Simulation summary

Compound & Space group & Functional & Formation energy per atom [eV per atom] \\
\hline
RhCu$_2$Be$_2$ & Cmmm, #65 & r²SCAN & -0.32 \\
AlRh2V3O12 & Cmcm & LDA & -2.26 \\
NaAs$_4$O$_6$I & P6/mmm, #191 & r²SCAN+rVV10 & -1.32 \\
RbKZrO$_3$ & Cc, #9 & r²SCAN+rVV10 & -2.71 \\